Compound & System & Method & Remark & Result \\
\hline
bare Ru(0001) & reaction HfCl4 → HfCl3* + Cl* at a full inhibitor layer of methanethiol (bound by MeSH → CH3S* + ½ H2; 6.3 per nm²), 1.57 nm² cell & r2SCAN+rVV10 & not checked against measurements & adsorbed-product state energy with respect to the isolated reactants -0.87 eV \\
reaction MoO2(CH3C(O)CHC(CH2)O)(acac)* → MoO2(acac)* + CH3C(O)CHC(CH2)O* on Mo(111) & acac: acetylacetonate & r2SCAN+rVV10//rev-vdW-DF2 & this method puts whole depositions too far uphill & surface reaction energy ΔE, each adsorbate in its own cell -0.51 eV \\